First-principles data

Boltzmann equation in r2SCAN run on trigonal Mo3BeMgO8 in P3m1, #156, temperature: 300 finished: r²SCAN-calculated mean κph at 300 K = 18.1 W/(m K), smallest eigenvalue of the κL tensor at 300 K (r2SCAN-BTE) = 14.23 W/(m K), max/min LTC anisotropy at 300 K (DFT-r2SCAN + BTE) = 1.41, ⟨Γ/ω⟩ (phonon BTE, r2SCAN, 300 K) = 0.76 %, proportion of κL due to wave-like phonon tunnelling at 300 K (Boltzmann equation, r2SCAN) = 1.16 %